Calculated properties

Task: estimate the PBEsol result for Rb₃AuSn₄ (Pmmn, No. 59).
Answer: cell volume per atom 38.2 A^3/atom

Q: What does PBEsol give for ZrRuPdGa (I-4m2)?
A: The density of states within about 0.2 eV of the Fermi energy is 0.301 states/eV per atom, the mean magnitude of the group velocity on the Fermi surface is 6.351 10⁵ m/s, the G_Hill is 65.27 GPa, the modulus of elasticity (Hill average) is 175.7 GPa, the second-order elastic constant C11 is 236.5 GPa and the second-order elastic constant C12 is 168.5 GPa.

Q: What does r²SCAN give for the (100) facet of LuScO₃ (Pnma, No. 62) (8.4 Å film)?
A: The VBM depth below vacuum is 6.03 eV.

Q: What does HISS give for a film, in (010) orientation, of Bi₂InSbTe₆ (about 10 Å thick (on the ordered crystal's own axes), with V for the outermost Sb)?
A: The largest on-site spin moment is 2.733 Bohr magnetons.

Q: What does LDA give for a neutral aluminum-on-hafnium antisite in Hf₂RuAl₃ (R3̄m, No. 166) (24-atom cell, from the pure elements) (remark: doubtful: it includes the strain energy of another functional's geometry)?
A: The ΔEf is 0.91 eV.

Task: estimate the r²SCAN result for InGa₃Al₂AsSb₅ (P1, No. 1).
Answer: hole effective mass (harmonic mean over directions) 0.106 m₀ and ΔE_mix vs. C2 Ga₄Al₂AsSb₅ and C2 In₄Al₂AsSb₅ 9.571 meV per atom

Q: What does PBEsol give for Ba2ZrTiN4 (P4mm)?
A: The unit-cell parameter a is 4.032 Å and the c lattice constant is 8.205 Å.

Q: What does HISS give for bismuth incorporated on the scandium sublattice in Sc₂AsSe (P6₃/mmc, No. 194) (25% Bi)?
A: The density of states within about 0.4 eV of the Fermi energy is 0.289 states/eV per atom.

Task: estimate the BEEF-vdW result for the (001) facet of HfAs (Cmcm, No. 63) (4.4 Å film).
Answer: WF 4.39 eV

Q: What does BEEF-vdW give for Ta₂IrAl₃ (P6₃/mmc, No. 194) (remark: doubtful: it includes the strain energy of another functional's geometry)?
A: The formation energy is -0.58 eV per atom.

Task: estimate the r²SCAN result for tellurium incorporated on the phosphorus sublattice in As₅P (Aem2, No. 39) (1 in 6).
Answer: theoretical highest occupied to lowest unoccupied eigenvalue gap 0.000 eV

Task: estimate the optPBE-vdW result for a film, in (100) orientation, of MoFePtNi (about 7 Å thick, with Cr for the outermost Fe).
Answer: WF 4.75 eV

Task: estimate the HSE06 result for I substituting for Te (site 1 of 2) in Ge4SSeTe2 (R3m) (1 in 8).
Answer: theoretical widest DOS gap near the Fermi level EF 0.563 eV and theoretical highest occupied to lowest unoccupied eigenvalue gap 0.000 eV

Q: What does PBEsol give for the (110) surface of Mn4FeNi5 (C2/m) (7.7 Å film)?
A: The WF is 4.33 eV.

Q: What does mTASK give for the (100) facet of HgSe (Pmn2₁, No. 31) (3.9 Å film)?
A: The electron affinity (EA) is 3.39 eV.

Q: What does r²SCAN give for MgYO₄ (Cm, No. 8)?
A: The cell volume per atom is 11.8 A^3/atom.